| formula | symmetry | functional | result |
|---|---|---|---|
| MoFe₂Ni | I4̄m2, No. 119 | DFT (r2SCAN) | molybdenum site moment -0.67 Bohr magnetons |
| Ba₂Ag₃AlGe₄ | P4̄m2, No. 115 | DFT (r2SCAN) | volume-normalised absorption cross-section of a small spherical particle in water over 400–700 nm 16 μm²/μm³; volume-normalised absorption cross-section of a small spherical particle in water over 700–1350 nm 8.7 μm²/μm³ |
| Ba₂CrTaO₆ | Fm3̄m, No. 225 | r2SCAN+U | per-atom electron population of the occupied O(2p) states 5.1; occupied O 2p band centre relative to the VBM -2.71 eV |
| Sr2Cu4AlGe3 | P-4m2 | DFT (r2SCAN) | density of states at the Fermi energy 0.41 per eV per atom |
| Cs₂CeIn₂As₄ | C2/m, No. 12 | r2SCAN+rVV10 | formation energy -0.81 eV per atom |
| KAuC₂ | P4/mmm, No. 123 | DFT (r2SCAN) | ΔE(VB1–VB2) 0.00 eV |
| CeAgTeSe | R3̄m, No. 166 | r2SCAN+rVV10 | magnetic moment 0.00 μB/atom |
| La₂Rh₄SnAs₃ | P4̄m2, No. 115 | DFT (r2SCAN) | DOS at EF with SOC 0.72 per eV per atom |
| ruthenium monosilicide | Immm, No. 71 | DFT (r2SCAN) | volume-normalised absorption cross-section of a small spherical particle in water over 400–700 nm 10 μm²/μm³; volume-normalised absorption cross-section of a small spherical particle in water over 700–1350 nm 8.3 μm²/μm³ |
| AlPSe₄ | I222, No. 23 | r2SCAN+rVV10 shifted to the HSE06 gap | refractive index n (λ → ∞) 2.32; optical permittivity ε_opt 5.38; refractive index n (λ = 589 nm) 2.45; long-wavelength Δn 0.218; 589 nm birefringence 0.243; photon energy hν at the 1 per micron onset of direct absorption 2.89 eV |
| CrNi₂ | Cmcm, No. 63 | DFT (r2SCAN) | ħω_p 3.05 eV; square root of the mean-square Fermi velocity 1.83 ×10⁵ m/s; product of electrical resistivity ρ and carrier mean free path λ 10.8 ×10⁻¹⁶ Ω m²; lowest Drude plasma frequency 2.85 eV; largest principal value of ωp 3.35 eV; resistivity scaling figure of merit ρλ for the best axis 8.58 ×10⁻¹⁶ Ω m² |
| K₃U₂PuS₆ | C2/m, No. 12 | r2SCAN+rVV10 | uranium site moment 2.50 Bohr magnetons; plutonium site moment 4.91 Bohr magnetons |